formula; space group; case; method; remark; result
La4Sr3O9; R32, No. 155; -; PBEsol; -; "C13 61.18 GPa; C33 164.2 GPa; C44 24.98 GPa; νH 0.355; longitudinal sound velocity vl (polycrystalline) 5.096 km/s; aggregate shear-wave velocity VS 2.413 km/s"
Sn2HfS5Se; Cm, No. 8; -; evGW0@PBEsol; -; computed band gap 1.43 eV
Mo5Ta; Cmmm, No. 65; +2% biaxial strain in the (001) plane; LDA; -; density of electronic states g(E) within roughly 0.2 eV on either side of the Fermi level 0.529 states/eV per atom
PbSnRh10; C2/m, No. 12; -; WC; doubtful: it includes the strain energy of another functional's geometry; E_mix (ref. Rh5Sn and Rh5Pb, both Cmmm) 2.138 meV atom⁻¹